Calculated properties

AuNiSb (F-43m, No. 216), mercury replacing gold, 1 in 8 | r²SCAN | a 6.052 angstrom | average bond length at the dopant site (4 nearest neighbors) 2.618 angstrom | relative change in volume per atom 0.969 %
ilmenite-type zinc metatitanate (R-3, No. 148), germanium replacing titanium, 1 in 8 | HSE06 | a 5.058 angstrom | c-axis lattice parameter 13.90 angstrom | average bond length at the dopant site (6 nearest neighbors) 1.912 angstrom | relative change in volume per atom -0.486 %
1T-niobium disulphide, platinum replacing niobium, 1 in 9 | r2SCAN+D3(BJ) | a 3.401 angstrom | c-axis lattice parameter 5.796 angstrom | average bond length at the dopant site (6 nearest neighbors) 2.391 angstrom | relative change in volume per atom 0.293 %
Mo5Sb4 (I4/m), Si substituting for Sb, 1 in 12 | r²SCAN | a 10.11 angstrom | c-axis lattice parameter 3.417 angstrom | average bond length at the dopant site (6 nearest neighbors) 2.605 angstrom | relative change in volume per atom -2.001 %
layered perovskite NaLaTiO4 | HSE06 | a 3.749 angstrom | c-axis lattice parameter 13.10 angstrom | volumetric mass density 4.937 g/cm³ | ⟨d_NN⟩ 2.050 angstrom | min. internuclear distance 1.728 angstrom; vs experiment: a = 3.76, c = 12.95 Å (tetragonal, X-ray diffraction)
CrFe3Sb4 (P-3m1, No. 164), indium replacing antimony (next to 3 Cr and 3 Fe), 1 in 16 | r²SCAN (remark: doubtful) | a 4.098 angstrom | c-axis lattice parameter 10.68 angstrom | average bond length at the dopant site (6 nearest neighbors) 2.797 angstrom | relative change in volume per atom -1.298 %
UOSe (P4/nmm) | GGA-PBEsol | a 3.812 angstrom | c-axis lattice parameter 6.955 angstrom | volumetric mass density 10.94 g/cm³ | ⟨d_NN⟩ 2.530 angstrom | min. internuclear distance 2.302 angstrom; vs experiment: a = 3.904, c = 6.979 Å (PbFCl type), density = 10.4 g/cm³ (tetragonal)
HfTi4NbN6 (Pm, No. 6), zirconium replacing titanium (site 4 of 4), 1 in 8 | r²SCAN | a 5.343 angstrom | unit-cell parameter b 3.080 angstrom | c-axis lattice parameter 7.512 angstrom | average bond length at the dopant site (6 nearest neighbors) 2.221 angstrom | relative change in volume per atom 2.133 %
LiRuPb2O6 (P2_1/c, No. 14), chlorine replacing oxygen (site 3 of 3), 1 in 24 | r²SCAN | a 5.574 angstrom | unit-cell parameter b 5.636 angstrom | c-axis lattice parameter 9.731 angstrom | avg. dopant–NN distance 2.400 angstrom | relative change in volume per atom 4.545 %
MgPdGa (I4mm) | r²SCAN | a 3.269 angstrom | c-axis lattice parameter 8.898 angstrom
Co5Ni3 (I-4m2, No. 119), aluminum replacing cobalt (next to 6 Co and 6 Ni), 1 in 20 | GGA-PBEsol | a 3.480 angstrom | c-axis lattice parameter 13.82 angstrom | average bond length at the dopant site (12 nearest neighbors) 2.489 angstrom | relative change in volume per atom 0.569 %
BaIrSnGe (P4/nmm), Pd substituting for Ir, 1 in 8 | r²SCAN | a 4.216 angstrom | c-axis lattice parameter 12.17 angstrom | average bond length at the dopant site (4 nearest neighbors) 2.512 angstrom | relative change in volume per atom -0.009 %
LaSb2O4I (P4/mmm, No. 123) | HSE06 | a 3.890 angstrom | c-axis lattice parameter 9.613 angstrom | volumetric mass density 6.543 g/cm³ | ⟨d_NN⟩ 2.393 angstrom | Sb–neighbour distance averaged over the 4 closest atoms 2.182 angstrom
LaRhPdSbAs (P4/nmm) | r²SCAN | a 4.523 angstrom | c-axis lattice parameter 10.13 angstrom | volumetric mass density 8.737 g/cm³ | ⟨d_NN⟩ 2.703 angstrom | min. internuclear distance 2.469 angstrom
Nb5W2 (I4/mmm, No. 139) | r²SCAN | a 3.241 angstrom | c-axis lattice parameter 23.04 angstrom | volumetric mass density 11.42 g/cm³ | ⟨d_NN⟩ 2.808 angstrom | min. internuclear distance 2.757 angstrom
W2B (I4/mcm), N substituting for B, 1 in 8 | r²SCAN | a 5.513 angstrom | c-axis lattice parameter 4.818 angstrom | average bond length at the dopant site (10 nearest neighbors) 2.399 angstrom | relative change in volume per atom -0.506 %
V2W4CN5 (P3m1, No. 156) | r²SCAN | a 2.834 angstrom | c-axis lattice parameter 16.76 angstrom
MgVO3 (Cmcm, No. 63), sodium replacing magnesium, 1 in 6 | r²SCAN | a 5.301 angstrom | unit-cell parameter b 10.20 angstrom | c-axis lattice parameter 5.205 angstrom | average bond length at the dopant site (5 nearest neighbors) 2.232 angstrom | relative change in volume per atom 1.525 %
InGa5P6 (R3, No. 146) | r²SCAN | a 6.748 angstrom | c-axis lattice parameter 19.26 angstrom
Zr5Si2As (Fmmm, No. 69) | r²SCAN | a 9.851 angstrom | unit-cell parameter b 9.851 angstrom | c-axis lattice parameter 12.61 angstrom
Mg3ZnO4 (C2/m, No. 12), aluminum replacing magnesium (site 3 of 3), 1 in 12 | r²SCAN | a 18.06 angstrom | unit-cell parameter b 3.477 angstrom | c-axis lattice parameter 6.001 angstrom | average bond length at the dopant site (5 nearest neighbors) 1.898 angstrom | relative change in volume per atom 0.406 %
GaIn4P2Sb3 (Cm, No. 8) | r²SCAN | a 7.576 angstrom | unit-cell parameter b 4.411 angstrom | c-axis lattice parameter 18.17 angstrom | volumetric mass density 5.280 g/cm³ | ⟨d_NN⟩ 2.622 angstrom | P–neighbour distance averaged over the 4 closest atoms 2.621 angstrom
GaB2P3 (Cm, No. 8), sulfur replacing phosphorus (site 2 of 6), 1 in 12 | r²SCAN | a 17.78 angstrom | unit-cell parameter b 3.424 angstrom | c-axis lattice parameter 5.683 angstrom | average bond length at the dopant site (4 nearest neighbors) 2.171 angstrom | relative change in volume per atom 0.393 %
Ti4VAl2C3 (R3m), Si substituting for C (site 2 of 3), 1 in 12 | r²SCAN | a 3.068 angstrom | c-axis lattice parameter 48.12 angstrom | average bond length at the dopant site (6 nearest neighbors) 2.304 angstrom | relative change in volume per atom 2.770 %
CCdTS (Cu2CdSnS4) (C2, No. 5) | HSE06 | a 7.843 angstrom | unit-cell parameter b 11.21 angstrom | c-axis lattice parameter 5.545 angstrom | volumetric mass density 4.687 g/cm³ | ⟨d_NN⟩ 2.374 angstrom | Cd–neighbour distance averaged over the 4 closest atoms 2.538 angstrom; vs experiment: Cu2CdSnS4 (tetragonal, I-42m): density = 4.766 g/cm³ (X-ray density)
Ba2CN2Br2 (C2/m, No. 12), selenium replacing bromine, 1 in 8 | HSE06 | a 10.34 angstrom | unit-cell parameter b 4.654 angstrom | c-axis lattice parameter 7.924 angstrom | average bond length at the dopant site (14 nearest neighbors) 3.745 angstrom | relative change in volume per atom 0.352 %
MoRuIrO6 (P3m1, No. 156) | r²SCAN | a 3.481 angstrom | c-axis lattice parameter 8.306 angstrom
Nb2W5C7 (P-6m2, No. 187), boron replacing carbon (site 2 of 4), 4.76% B | r²SCAN | a 2.951 angstrom | c-axis lattice parameter 19.98 angstrom | average bond length at the dopant site (6 nearest neighbors) 2.236 angstrom | relative change in volume per atom 0.431 %
HfRhPtZn (I-4m2) | r²SCAN | a 4.149 angstrom | c-axis lattice parameter 7.225 angstrom
Sr2Pd4Sn3As (P-4m2), Ag substituting for Pd (site 3 of 3), 1 in 16 | r²SCAN | a 4.663 angstrom | c-axis lattice parameter 10.51 angstrom | average bond length at the dopant site (5 nearest neighbors) 2.784 angstrom | relative change in volume per atom 0.777 %
RuRh3 (Pm-3m) | r²SCAN | a 3.794 angstrom
La2ZnPtO6 (C2/m, No. 12), aluminum replacing zinc, 1 in 4 | r²SCAN | a 9.766 angstrom | unit-cell parameter b 5.542 angstrom | c-axis lattice parameter 5.693 angstrom | average bond length at the dopant site (6 nearest neighbors) 1.924 angstrom | relative change in volume per atom -0.803 %